With CCSD(T)//ωB97X-D3(BJ), we obtain for the fragmentation of an isolated InH3(AsH3) molecule into InH3⁻ and AsH3 upon electron attachment (remark: not checked against measurements) a minimum energy thermochemically required for the reaction at 0 K of -0.26 eV.
With transition-state theory on r2SCAN+rVV10, we obtain for the reaction Si-H* + HfCl4 → Si-Cl* + HfHCl3 at a full inhibitor layer of butylphosphonic acid (bound by BuPO3H2 + H* → PC4H10O3* + H2; 5.1 per nm²), less one molecule per cell, on Si(100)-(2×1), with one H on each dimer atom (1.18 nm² cell, gas at 10 Pa) (remark: not checked against measurements; with estimated vibrations) a lg(r_net / s⁻¹) per site, competing pathways excluded, T = 150 °C of -9.9, a lg(r_net / s⁻¹) per site, competing pathways excluded, T = 250 °C of -7.8 and a lg(r_net / s⁻¹) per site, competing pathways excluded, T = 350 °C of -6.5.
With r2SCAN+rVV10, we obtain for the reaction SiH2Cl2(g) → SiHCl2* + H* (dissociative adsorption; SiHCl2 goes to the Ge atom and H to the Si atom) at neighbouring atoms of two dimers in one row (bare Si and bare Ge) on clean Si(001)-(2×1) surface (A = 2.36 nm² per surface cell) (remark: not checked against measurements; the path was followed in a higher electronic state) an overall reaction energy, from the separated reactants to the product of -1.98 eV.
With LAK on r2SCAN geometries, we obtain for an O atom (bonded to 3 Ga; 2.64 Å from the defect) at an O vacancy (charge 0; the missing O was bonded to 3 Ga; nearest metals Ga at 1.4 Å, Ga at 1.6 Å, Ga at 2.3 Å, Ga at 3.4 Å and Zn at 3.4 Å) in a-GaZnO (Ga:Zn = 2:1) (remark: such values missed their lab check; a learned potential made the glass) a ¹⁷O NMR quadrupolar coupling parameter C_Q of 4.68 MHz.
With PBE0-D3(BJ)//ωB97X-D3(BJ), we obtain for gaseous MoSCl3⁻ (triplet, anion of: trichlorosulfidomolybdenum) (remark: the singlet is spin-contaminated, so the true gap is probably about twice this) an electronic energy of the singlet state with respect to the triplet state of 0.32 eV.
Calculations on the reaction N-H* + HfCl4 → N-HfCl3* + HCl at a full inhibitor layer of methanesulfonic acid (bound by MeSO3H + NH2* → CH3SO3* + NH3; 3.4 per nm²), less one molecule per cell, on amorphous Si3N4 with 4.3 NH2 and 4.3 NH per 100 Å² of surface (A = 1.16 nm² per cell) with r2SCAN+rVV10 (remark: an unconfirmed saddle; one patch of a glass that a learned potential made; the slab has a lower form) yield a reacting Hf–N bond distance at the saddle point of 2.21 Å, a shorter reacting N-H distance at the transition state of 1.49 Å, a transition-state N-H distance of the reacting pairs, longer of the two of 4.00 Å, a reacting Hf–Cl bond distance at the saddle point of 3.84 Å and a reacting H–Cl bond distance at the saddle point of 1.50 Å.
With G₀W₀@r2SCAN + r2SCAN relaxation energies, we obtain for Ce on Al's site in α-Al2O3 (space group R-3c) (remark: less sure for a partly filled d or f shell; the host's gap may be too narrow; not converged with the cell's size; not checked against measurements) a (0/+) thermodynamic transition level above the valence band edge of 4.38 eV.
With r2SCAN with HSE06 band edges, we obtain for the Ta interstitial in zincblende cadmium sulfide (space group #216) (remark: a lower state may be missing; a further charge may be stable) a most positive thermodynamically stable charge state of 5 e and a q_min (lowest stable charge state) of 0.00 e.
Calculations on the reaction Si-CH3 + HCl → Si-Cl + CH4 of one molecule with one Si-CH3 bond in amorphous SiC:H with a hydrogen content of 42 at.% (simulation cell Si40C44H60) (at one 1.89 Å bond picked for a low product, with the attacked Si bonded to 4 C, and the leaving C to 3 H and 1 Si at angles of 104°, 109° and 122° to the bond) with rev-vdW-DF2 on r2SCAN+rVV10 geometries (remark: barely checked against measurements; the glass is a bond-switching model; probably about 0.2 eV too low, to judge by coupled cluster on molecules; the highest of 2 saddles) yield a reaction barrier measured from the free molecule and the empty glass of 1.32 eV and a barrier height from the molecule's lowest-energy configuration adjacent to the bond of 1.63 eV.
With r2SCAN on r2SCAN+rVV10 geometries, we obtain for a surface Si atom (bonded to 3 O, and to Si of the adsorbate; 1.4 Å below the adsorbate-free surface's top heavy atom) beside reacted SiCl2 (turned into Cl2HOSi (with OH from the slab, on Si)) on low-cristobalite SiO2 (101) facet terminated by single silanols at 4.9/nm² (coverage 0.61 × 10¹⁴ cm⁻²) (remark: other products may be lower) a Bader charge on Si in the ground state of 2.59 e and a Si Bader charge (core-hole state, incl. hole charge) of 2.20 e.
Calculations on the vapor-phase conversion of WCl6 and AlH(CH3)2 into WHCl5 and Al(CH3)2Cl by exchange of ligands with r2SCAN-D4//ωB97X-D3(BJ) (remark: not checked against measurements) yield an enthalpy of reaction at 298 K of -73.1 kJ mol⁻¹.
Calculations on an ordered monolayer of the alkyne C8H6 (R-C≡CH → RCC* + ½ H2, R = phenyl) on (111) face of bare copper (4.55 molecules/nm², 2 per cell) with optB88-vdW on rev-vdW-DF2 geometries (remark: not checked against measurements; noisy by about 0.05 eV) yield a φ (uncoated substrate) of 5.09 eV.
With PBE0-D3(BJ)//ωB97X-D3(BJ), we obtain for gaseous AlCl2 (name: aluminium dichloride) a first adiabatic ionization energy of 7.94 eV.
Calculations on the reaction Si-N + H2 → Si-H + H-N of one molecule with one Si-N bond in amorphous Si40O40N18C10H14 cell representing SiOCN with 11 at.% H (at a representative 1.73 Å Si–N bond, attacked Si coordinated by 2 O, 1 N and 1 C, leaving N by 3 Si at 116° and 118° to the bond) with PBE0-D3(BJ) on r2SCAN+rVV10 geometries (remark: the same calculation in r2SCAN+rVV10 missed its lab check on reaction energies; the glass is a bond-switching model; the attacked bond doesn't fully break) yield a ΔE_rxn (vs. free molecule + empty glass, negative = favourable) of 1.59 eV.
Calculations on Ca_In at the ISF on the (111) plane in indium phosphide (InP) (space group #216) (charge state -1, relative to its bulk site on the lower-energy side of the polar fault) with r2SCAN (VASP) (remark: not checked against measurements; uncertain by about 0.005 eV from the potential step across the fault) yield a site energy at 0.4 Å from the fault center toward the cation face (hexagonal stacking) of -0.065 eV, a site energy at 3.0 Å from the fault center toward the anion face (hexagonal stacking) of -0.036 eV, a segregation energy in a cubic-stacked layer 3.9 Å from the fault centre towards the cation face of -0.015 eV and a segregation energy in a cubic-stacked layer 10.7 Å from the fault centre towards the cation face of 0.032 eV.
With DFT-r2SCAN, we obtain for an H atom (of a hydroxyl; nearest O at 0.987 and 1.78 Å; its O has Zn at 1.97 Å (which has 4 O), In at 2.23 Å (6 O), In at 2.30 Å (5 O)) at interstitial H (charge -1; as a hydroxyl; nearest metals Zn at 2.5 Å, Ga at 2.8 Å, In at 2.8 Å, In at 3.0 Å and In at 3.0 Å) in amorphous InGaZnO_x (In/Ga/Zn molar ratio 2/1/1) (remark: such values missed their lab check, which had only other elements; a learned potential made the glass; it may ionize in a larger cell; metals trap two of the electrons, and in HSE06 such forms are almost never as stable as charge +1) a ²H QCC (C_Q) of 0.228 MHz and a quadrupolar asymmetry parameter ηQ of 0.01.
With B2GP-PLYP-D3(BJ)//ωB97X-D3(BJ), we obtain for gaseous Mo(allyl)(CO)⁺ (quintet, cation of: (allyl)(carbonyl)molybdenum) (remark: the singlet is spin-contaminated, so the true gap may differ much; a ground state's spin is unsure) an E(singlet) − E(quintet) of 0.22 eV.
With DFT-PBEsol, we obtain for anti-site disordering in scandium trialuminide (Al3Sc) (space group #221) (long-range order parameter S = 0.74, with 1 fully ordered and 0 fully disordered) a Fermi-level DOS per atom of 0.47 states/(eV atom) and an energy per atom relative to the perfect crystal of 0.134 eV per atom.
With r2SCAN+rVV10, we obtain for Ce-substituted Pca2₁ HfO2, 6.25% of cation sites (film orientation (001), biaxial strain +3%, alloy model: one Hf30Ce2O64 SQS, domain state: single, tensor axes: 1 = long axis, 3 = P direction from the fluorite reference) (remark: not checked against measurements) an elastic constant C44 of 85 GPa, an elastic constant C55 of 52 GPa and an elastic constant C66 of 92 GPa.
Calculations on gaseous WOBr2⁻ (doublet, anion of: dibromooxotungsten) with ωB97X-D3(BJ) yield a Hirshfeld charge on W of 0.04 e, a Hirshfeld charge on O of -0.39 e, a partial charge per Br atom (Hirshfeld) of -0.32 e, a Hirshfeld spin population on the W atom of 0.89, a Hirshfeld spin population on the O atom of -0.02 and a Hirshfeld spin population ρ_spin of each Br of 0.07.
Calculations on conversion of the ring substituent C(CH)(CH2) to C(C)(CH2) in adsorbed cyclo[C(C(CH)(CH2))CH(O)CHC(C)CHCH] by O*, with formation of OH*, on Ru(0001) with rev-vdW-DF2 yield a length of the breaking C-H bond in the transition state of 1.47 Å, a H-O separation at the saddle point for the nascent bond of 1.24 Å, an imaginary frequency of the transition state (magnitude, rigid slab) of 1597 cm-1, a q_Bader(ads) at the TS of -2.37 e and a ΔE_ZPE‡ for the forward reaction of -0.13 eV.
With r2SCAN on HSE06 geometries, we obtain for interstitial H next to interstitial H in monoclinic HfO2 (space group P21/c) (charge -1, spin 1/2, about Ci symmetry, nucleus: Hf with 2 H at 2.05 to 2.49 Å and 7 O at 2.07 to 2.28 Å, 2.05 Å from the atom with the most spin, mean of 2 alike) (remark: hardly checked against measurements for such a metal; this charge is never the stable one; the orbital term is left out, and may be large; the isotropic part lacks core polarization) an A_iso(¹⁷⁷Hf) of 59.9 MHz and a ¹⁷⁷Hf anisotropic hyperfine parameter b (A∥ = a + 2b) of 7.87 MHz.
With DFT-r2SCAN, we obtain for an In atom (neighbours O at 2.05, 2.05, 2.11, 2.28 and 2.31 Å; nearest metal Zn at 3.06 Å; 2.58 Å from the defect) at an O vacancy (charge +2; the missing O was bonded to 2 In and 1 Zn; nearest metals In at 2.1 Å, Zn at 2.2 Å, In at 2.6 Å, In at 3.3 Å and In at 3.4 Å) in amorphous InGaZnO_x (In/Ga/Zn molar ratio 10/1/1) (remark: not checked against measurements; a learned potential made the glass; without the cell's charged background, about 0.2 eV higher per unit of positive charge; with the core hole its sign may differ) an initial-state contribution to the In 1s binding energy shift from the average over In atoms in the defect-free film of 0.23 eV and an In 1s binding energy shift without final-state effects, relative to the same atom in the absence of the defect of 0.73 eV.
With ωB97M-V//ωB97X-D3(BJ), we obtain for gaseous FeBr2(CO)2⁺ (cation of: dibromodicarbonyliron) (remark: a ground state's spin is unsure) a spin multiplicity of the ground state of 6.
Calculations on the reaction CoH* + H* → Co* + H2* on Si-terminated CoSi2(111) with harmonic transition-state theory on RPBE//rev-vdW-DF2 (remark: probably too high; only an estimate, as no saddle converged) yield a common logarithm of the rate constant of the forward reaction in s⁻¹ per site, at 200 °C and unit coverages of 11.5, a common logarithm of the rate constant of the forward reaction in s⁻¹ per site, at 300 °C and unit coverages of 12.3, a common logarithm of the rate constant of the forward reaction in s⁻¹ per site, at 400 °C and unit coverages of 12.9 and a log10 of the site-normalized backward rate constant in s⁻¹ at unit coverages, 300 °C of 12.3.
Calculations on the gas-phase reaction TaMe5 + NH3 → TaMe4(NH2) + CH4 with PBE0-D3(BJ) (remark: not checked against measurements) yield a reaction enthalpy at 298 K of -106.9 kJ mol⁻¹ and an entropy of reaction, ΔS_rxn (T = 298 K, P = 1 bar) of -5 J/(mol K).
Calculations on a Zn atom (bonded to 4 O; 3.08 Å from the defect) at an O vacancy (charge 0; the missing O was bonded to 1 In and 3 Zn; nearest metals Zn at 1.6 Å, In at 1.6 Å, Zn at 2.3 Å, Zn at 3.0 Å and Zn at 3.1 Å) in amorphous InGaZnO4 of low density (4.75 g/cm³) with DFT-r2SCAN (remark: such values missed their lab check; a learned potential made the glass; includes a lasting rearrangement of the glass) yield a ⁶⁷Zn quadrupole coupling C_Q (eQV_zz/h) of 8.0 MHz and a quadrupolar asymmetry parameter ηQ of 0.42.
Calculations on a Cl atom (in C3H7Cl2Si; bonded to Si, and to Ti of the surface; one of 2 alike) of reacted Si(nPr)Cl3 (split into C3H7Cl2Si (on Ti) and Cl (on Ti)) on clean TiN(100) surface (coverage 0.86 × 10¹⁴ cm⁻²) with PBEsol ΔSCF on r2SCAN+rVV10 geometries (remark: not checked against measurements; other products may be lower) yield a core-level Cl 2p3/2 binding-energy shift (relative to Cl bonded to Si in gaseous Si(nPr)Cl3, after adding the adsorbate-free surface's work function) of -3.49 eV.
With r2SCAN+rVV10//rev-vdW-DF2, we obtain for AlH(CH3)2Cl on the mixed aluminum/iridium-terminated IrAl (110) surface (remark: the same calculation in rev-vdW-DF2 missed its lab check; a bond is so stretched that an adsorbate may be little more than its pieces) a formation energy (reference phases: Al(s), CH4(g), HCl(g), H2(g)) of -2.68 eV.
Calculations on a substitutional chlorine impurity (Cl_O) in amorphous In-Ga-Zn-O of composition In:Ga:Zn = 3:1:1 (O site, d(O–Zn) = 1.96, 2.06, 2.14 Å and d(O–In) = 2.08 Å in the defect-free cell) with DFT-HSE06 (remark: a learned potential made the glass; not checked against measurements; one site in one model) yield a reaction energy ΔE for V_O (charge 0) + ½Cl2 → filled site (charge +1) with EF at the conduction band minimum (negative if favourable) of -1.94 eV and a reaction energy ΔE for V_O (charge +2) + ½Cl2 → filled site (charge +1) with EF at the conduction band minimum (negative if favourable) of -1.85 eV.
Calculations on Mg segregant at the Al-terminated Mo(110)/α-Al2O3(0001) coincidence interface (substituting for Mo 0.6 Å from the interface plane, towards the Al2O3, one solute atom per 0.77 nm², matched at 11:4 surface cells, rotated by 7.1°, Al2O3 strained by 2.4% and -3.9%) with DFT-r2SCAN (remark: not checked against measurements; an idealized interface, with no sites tried inside the Al2O3; the cell's two interfaces act on each other across the thin layer) yield a segregation energy ΔE_seg from a bulk Mo substitutional site (negative if bound) of -1.64 eV.
Calculations on an isolated pair of neutral N and Ca atoms (lowest electronic state found, classical scattering by the repulsive part of the potential, Ca striking N at rest, by laboratory energy) with scalar-relativistic r2SCAN (remark: not checked against measurements; the basis may hold a barely bound electron too tightly) yield a nuclear stopping cross-section Sn(E) at E = 1158 eV of 521 eV Å², a nuclear stopping cross-section Sn(E) at E = 3861 eV of 758 eV Å² and a nuclear stopping cross-section Sn(E) at E = 11584 eV of 897 eV Å².